DFT results

SrZrO3 perovskite with 2 Ta on Zr sites and 1 strontium vacancy per 8 f.u., stress-free P1 cell, most stable ordering found, pseudocubic frame with a ≤ b ≤ c by PBEsol (remark: not checked against measurements; the cell is polar, so this may be a frozen ferroelectric's response; includes local shifts around the defects) → ionic polarization P_ion (nominal charges) 4.3 μC/cm²
perovskite-phase BaTiO3 with La occupying 4 of the Ba sites and Ga occupying 4 of the Ti sites in 8 formula units, monoclinic Cc, single special quasirandom structure at zero stress, pseudocubic axes a ≤ b ≤ c by PBEsol (remark: not checked against measurements; the cell is polar, so this may be a frozen ferroelectric's response; includes local shifts around the defects) → ionic polarization P_ion (nominal charges) 6.5 μC/cm²